Simulation summary

(001)-oriented YGaF6 surface (space group Fm-3m, cubic), film thickness 12.2 Å; HISS; calculated E_g^dir: 8.449 eV
(111)-oriented Na2PdH6 surface (space group Fm-3m, cubic), film thickness 16.7 Å; r²SCAN; calculated E_g^dir: 3.497 eV
(110)-oriented BSi2As surface (space group I-42d, tetragonal), film thickness 3.6 Å; PBEsol+D3(BJ); calculated E_g^dir: 0.573 eV
(010)-oriented LaY2ScO6 surface (space group Cm, monoclinic), film thickness 3.7 Å; vdW-DF-C09; calculated E_g^dir: 3.536 eV